formula	symmetry	method	K/G	compressional wave velocity [km/s]	shear sound velocity [km/s]	mean sound velocity v$_m$ [km/s]	θ$_D$ [K]	κ$_L$,min [W/(m K)]
Hf$_2$Ni$_2$InBi	I-42d	DFT (r2SCAN)	1.69	4.45	2.56	2.84	315	0.74